{"formula": "ordered SrCd0.5Zn0.5OS", "sg": "P3m1, trigonal", "xc": "vdW-DF-cx", "CBM effective mass [mₑ]": 0.24}
{"formula": "Cs2Te3", "sg": "Cmc21", "xc": "AM05", "CBM effective mass [mₑ]": 0.47}
{"formula": "C7H7ClO4", "sg": "P-1, triclinic", "case": "(010)-plane biaxial strain: +4.5%", "xc": "rVV10", "remark": "doubtful", "CBM effective mass [mₑ]": 6.81}
{"formula": "Zn3Pb5S8", "sg": "Pm, monoclinic", "xc": "r2SCAN", "CBM effective mass [mₑ]": 0.41}